First-principles data

1. O vacancy with added N near the amorphous SiO<sub>2</sub>/amorphous InGaZnO<sub>4</sub> interface (model 2), 0.4 Å into the amorphous SiO2 from interface 1: HSE (remark: one site in one model; shallow levels aren't counted) stable defect charge at E<sub>F</sub> − E<sub>V</sub> = 0, with E<sub>V</sub> that of a-InGaZnO<sub>4</sub> 1 e, stable charge state at the CBM of amorphous InGaZnO<sub>4</sub> -1 e